Calculated properties

According to transition-state theory on optB88-vdW//r²SCAN+rVV10 (no better than guessing on published processes), the initial uptake of bis(cyclopentadienyl)ruthenium after the inhibitor butanal (100 Pa; a layer with a one-molecule gap in each cell wherever it stays) on pair of bare Ru(0001) and, as its reference, amorphous SiO$_2$ with 4.1 OH/nm² (precursor at 10 Pa) (remark: r2SCAN+rVV10 missed its lab check on sticking probabilities; first steps on ideal surfaces, not a film's selectivity; one patch of a glass that a learned potential made; the slab has a lower form; this approach missed its lab check on selectivity; uptake on Ru(0001) may be too high) has a log10(R_Ru(0001)/R_SiO$_2$) for uptake at 150 °C of 14.4, a log10(R_Ru(0001)/R_SiO$_2$) for uptake at 250 °C of 11.6 and a log10(R_Ru(0001)/R_SiO$_2$) for uptake at 350 °C of 9.5.

According to r2SCAN meta-GGA, a pair of Ru atoms, each substituting for Cu, in Cu [Fm$\bar{3}$m] (108-site supercell, 3.64 Å apart, on lattice sites 3.57 Å apart, sharing 4 host neighbours) has a magnetic moment on the Ru atom of 0.00 μ_B.

According to r²SCAN on r²SCAN+rVV10 geometries, a C atom (in a molecule with no bond to the surface; bonded to 3 H and N; one of 6 alike) of intact adsorbed HfCp(NMe2)3 on am-SiO$_2$ with a surface concentration of 4.1 Si-CH$_3$ moieties per nm² (coverage 0.69 per nm²) (remark: one small patch, and a learned potential made the glass) has a C Bader charge (ground state) of 0.37 e, a final-state Bader charge of C, including the core-hole charge of -0.76 e, a ΔN$_{Bader}$ of the adsorbate (core-hole state minus ground state, overestimates charge transfer) of 0.05 and an initial-state C 1s CLS range over like atoms (max − min) of 0.18 eV.

At the r2SCAN meta-GGA level, a Zn atom (bonded to 4 O; 2.10 Å from the defect) at an O vacancy holding one H (charge +1; as H on metal; the missing O was bonded to 1 In, 1 Ga and 1 Zn; nearest metals Ga at 1.8 Å, Zn at 2.1 Å, In at 2.4 Å, Zn at 3.0 Å and Ga at 3.5 Å) in InGaZnO$_4$ in the amorphous phase (remark: such values missed their lab check; a learned potential made the glass; includes a lasting rearrangement of the glass) shows a ⁶⁷Zn quadrupolar coupling constant C_Q of 20.9 MHz and a η$_Q$ of 0.65.

According to RPBE//r²SCAN+rVV10, the etch step (*Ge)2(*GeH)Si(OH) + H2O(g) → (*Ge)(*GeH)Si(OH)2 + *GeH (H2O breaking the Si-Ge back bond) on (100)-oriented Si$_{0.5}$Ge$_{0.5}$ with a 2×1 surface whose dimer atoms each carry one H (at the Si that starts bonded to O at 1.66, Ge at 2.39, Ge at 2.39 and Ge at 2.46 Å, whose 2.39 Å bond breaks, 1.22 nm² cell) (remark: not checked against measurements; one random arrangement of the alloy) has an energy of adsorption before reaction (negative = favourable) of -0.16 eV, a reaction energy from separated reactants to product of 0.14 eV and a ΔE$_r$ for the best of the sites examined (separated reactants to product) of 0.10 eV.

According to rev-vdW-DF2, the reaction AlClI* → AlCl* + I* on Al/Rh-terminated RhAl(110) (remark: this method puts whole depositions too far uphill; a pose with a barely broken bond is lower) has a reaction energy at infinite separation of the adsorbed species of -0.64 eV.

According to r2SCAN meta-GGA, a Ga atom (bonded to 4 O; 3.37 Å from the defect) at an O vacancy (charge +2; the missing O was bonded to 2 In and 1 Zn; nearest metals In at 2.3 Å, In at 2.6 Å, Zn at 2.8 Å, Ga at 2.9 Å and Ga at 3.4 Å) in amorphous indium gallium zinc oxide with an atomic ratio of In:Ga:Zn = 3:2:1 (remark: such values missed their lab check; a learned potential made the glass; the sign means little, as η is near 1) has a C_Q (e²qQ/h) of ⁷¹Ga of 8.3 MHz and a η$_Q$ of 0.91.

According to RPBE//rev-vdW-DF2, the reaction 3 Ir(EtCp)(cod)(g) + 5 SiH4(g) → Ir3Si5(s) + 3 cyclo[C(CHCH3)CHCHCHCH](g) + 6 C2H4(g) + 3 C2H2(g) + 5/2 H2(g) + 6 CH4(g) (cod: 1,5-cyclooctadiene) (remark: this method missed its lab check, putting depositions too far uphill) has an electronic energy change of the reaction, ΔE of -2.61 eV, a Gibbs free energy change at 200 °C for gaseous reactants and products each at 1 bar of -12.81 eV, a Gibbs free energy change at 300 °C for gaseous reactants and products each at 1 bar of -14.89 eV and a Gibbs free energy change at 400 °C for gaseous reactants and products each at 1 bar of -16.96 eV.

At the ωB97M-V with measured sublimation enthalpies level, the reaction Ir(C2H4)2Cp(g) + 5/4 (CH3)3CNH2(g) → Ir(s) + 51/8 C2H4(g) + 5/4 HCN(g) (remark: this method missed its lab check) shows an enthalpy change of the reaction at 298 K of 4.57 eV.

At the harmonic transition-state theory on rev-vdW-DF2 level, the reaction RuCp2* → Ru(cyclo[CCHCHCHCH])(Cp)* + H* on Ru(0001) precovered with 10.1 O per nm² (1.59 nm² cell) (remark: this method missed its lab check on clean surfaces' barriers; the barrier may be too low, as DFT didn't follow the whole path; any barrier to entering the layer is left out; may be too fast, as any rise to the separated fragments isn't counted) shows a log10 of the reactive uptake coefficient at 300 °C, excluding site blocking by the layer of 0.0.

At the BEEF-vdW on rev-vdW-DF2 geometries level, an ordered monolayer of the phosphonic acid C12H27O3P (R-PO(OH)2 → RPO3* + H2, R = dodecyl) on bare Ta(110) (3.72 molecules per nm², 2 per cell) (remark: not checked against measurements) shows a SAM formation energy per molecule vs the unfunctionalized surface and gas-phase precursor (negative if exothermic) of -4.45 eV and a work function of the bare surface of 5.01 eV.

At the r2SCAN meta-GGA level, Zn-doped monoclinic ZrO$_2$ (P21/c) with Zn on 3.12% of cation sites and charge-compensating vacancies on 1.56% of O sites (stress-free, one quasi-random Zr31ZnO63 cell) shows an orientationally averaged static dielectric constant, clamped cell of 20.0, a minimum principal value of the static relative permittivity tensor at fixed strain of 16.7, an intermediate principal static κ at fixed strain of 20.9 and a highest principal static k value at fixed strain of 22.3.